{"compound": "K2NaLaF6", "space_group": "P21/c", "method": "r2SCAN meta-GGA", "electron effective mass along a direction 6° from [001] [m0]": 0.58, "electron m* (∥ b) [m0]": 0.59, "me* (6° from a*) [m0]": 0.60}